Calculated properties

r²SCAN+rVV10 predicts that the Li(100)/Pd4Se(001) interface has a shortest distance across of 2.40 Å.
r²SCAN+rVV10 predicts that the Nb3Si2(110)/BaZnF4(010) interface has a shortest distance across of 1.86 Å and an interface dipole of 1.61 eV.
r²SCAN+rVV10 predicts that the Au(100)/orthorhombic perovskite BaTiO3(100) interface has a shortest distance across of 2.52 Å and an interface dipole of 0.849 eV.
r²SCAN+rVV10 gives P63/mmc Mo2GaC(0001) on I41/a SrZnF4(101) a shortest distance across of 2.07 Å and an interface dipole of -0.0917 eV.
r²SCAN+rVV10 predicts that the MgAu(100)/Sc2Si2O7(110) interface has a shortest distance across of 2.00 Å and an interface dipole of 0.493 eV.
r²SCAN+rVV10 gives the Ta(100)/Bi12SiO20(100) interface, fit 3 a shortest distance across of 1.91 Å and an interface dipole of -0.265 eV.
r²SCAN+rVV10 gives the Mo2GaC(0001)/ZnGeAs2(110) interface a shortest distance across of 2.46 Å and an interface dipole of 0.203 eV.
r²SCAN+rVV10 gives the Ca(111)/Ba3Nb2O8(0001) interface a shortest distance across of 2.34 Å.
r²SCAN+rVV10 predicts that the MgAg(100)/NiSi3P4(100) interface has a shortest distance across of 2.45 Å and an interface dipole of -1.51 eV.
r²SCAN+rVV10 gives the TiN(100)/YTaO4(010) interface a shortest distance across of 2.19 Å and an interface dipole of -0.575 eV.
r²SCAN+rVV10 predicts that the hexagonal La(0001)/NiTiO3(0001) interface has a shortest distance across of 2.29 Å.
r²SCAN+rVV10 predicts that Fm-3m Co2MnSi(111) on F-43m BAs(111)B has a shortest distance across of 1.88 Å and an interface dipole of -1.06 eV.
r²SCAN+rVV10 gives I-4 Zr3Te(110) on F-43m AlAs(110) a shortest distance across of 2.70 Å and an interface dipole of -0.629 eV.
r²SCAN+rVV10 predicts that the Hf3AlN(001)/Cs2PtC2(10-10) interface has a shortest distance across of 2.50 Å and an interface dipole of 3.36 eV.
r²SCAN+rVV10 predicts that the Ti2O3(01-12)/AlGa3N4(010) [wurtzite (11-20)] interface has a shortest distance across of 1.85 Å and an interface dipole of -0.520 eV.
r²SCAN+rVV10 gives I4/mcm Nb5Si3(100) on P-1 HfZrO4(001) [baddeleyite (001)] a shortest distance across of 1.82 Å and an interface dipole of 0.350 eV.